formula & space group & method & remark & ΔHf [eV per atom] \\
\hline
Y2Ti2GeSi & P4mm & LDA & - & -0.75 \\
WMo5N3 & P3m1 & HSE06 & - & -0.19 \\
In3Ga2AlAs6 & C222 & r²SCAN & - & -0.43 \\
TaZrV2N4 & Pmm2 & optPBE-vdW & - & -1.26 \\
Ge7C & Pm & MACE-MPA-0 (machine-learned potential) & - & 0.26 \\
Te4Sb3AsI4 & Cm & r2SCAN+D3(BJ) & - & -0.34 \\
SnGe4C & I-4m2 & PET-OMat-S (machine-learned potential) & - & 0.48 \\
RbZn4P2As & P4/mmm & AM05 & - & -0.25 \\
HfMoPtS6 & P3m1 & r2SCAN+rVV10 & - & -1.00 \\
Au2GaAlO4 & Pmma & PBEsol & - & -1.57 \\
Ta3Ga4 & Immm & PBEsol & - & -0.11 \\
Sn2ZrSiO6 & R3 & optB86b-vdW & doubtful: it includes the strain energy of another functional's geometry & -2.43 \\